Computed values

Calculations on Y2PdAu(110) surface (Fm-3m) (sites: 2) with RPA, on RPBE's structures yield an adsorption energy of H in the RPA of -0.64 eV, an adsorption energy of CO in the RPA of -0.88 eV and an adsorption energy of H less that of CO in the RPA of 0.25 eV.